Simulation summary

KNi2TeSe (Cmcm)
functional: HSE06
remark: doubtful: the cell and its end members may not have kept one structure
mixing energy relative to KNi2Te2 and KNi2Se2 in the I4/mmm structure: -35.89 meV per atom